Calculated properties

crystal & theory & remark & result \\
\hline
P-4m2 InGaAs2(112) [zincblende (110)] on I-42d CuGaTe2(110), fit 2 & r²SCAN+rVV10 & not checked against measurements & VBM of InGaAs₂ relative to CuGaTe₂ -0.41 eV; CBM of InGaAs₂ relative to CuGaTe₂ -0.79 eV \\
C2/c Y2MoO6(100) on R-3m CdCN2(01-12) & r²SCAN+rVV10 with HSE06 band edges & - & VBM of Y₂MoO₆ relative to CdCN₂ -0.33 eV; CBM of Y₂MoO₆ relative to CdCN₂ -0.59 eV \\
Lu₂WO₆(101) [P2/c] grown on disilicon dinitride oxide (110) [Cmc2₁] & r²SCAN+rVV10 with HSE06 band edges & - & VBM of Lu₂WO₆ relative to Si₂N₂O -1.60 eV; CBM of Lu₂WO₆ relative to Si₂N₂O -3.51 eV \\
lanthanum copper oxysulfide (001) [P4/nmm] grown on Ba₂ZnN₂(001) [I4/mmm] & r²SCAN+rVV10 with HSE06 band edges & - & VBM of LaCuOS relative to Ba₂ZnN₂ -0.74 eV; CBM of LaCuOS relative to Ba₂ZnN₂ 0.94 eV \\
Ba₃TiS₅(001) [I4/mcm] grown on Sr₃Sn₂O₇(100) [Cmcm] & r²SCAN+rVV10 with HSE06 band edges & - & VBM of Ba₃TiS₅ relative to Sr₃Sn₂O₇ 2.49 eV; CBM of Ba₃TiS₅ relative to Sr₃Sn₂O₇ 0.56 eV \\
thallium iodide (010) [Cmcm] grown on SiC₂N₄(111) [Pn3̄m] & r²SCAN+rVV10 with HSE06 band edges & - & VBM of TlI relative to SiC₂N₄ 1.11 eV \\
cobalt triantimonide (110) [Im3̄] grown on silicon(110) [Fd3̄m] & r²SCAN+rVV10 with HSE06 band edges & - & VBM of CoSb₃ relative to Si 0.30 eV; CBM of CoSb₃ relative to Si -0.02 eV \\
AlGaAs₂(100) [P4̄m2] [zincblende (110)] grown on lanthanum oxytelluride (101) [I4/mmm] & r²SCAN+rVV10 with HSE06 band edges & - & VBM of AlGaAs₂ relative to La₂O₂Te -1.21 eV; CBM of AlGaAs₂ relative to La₂O₂Te -2.07 eV \\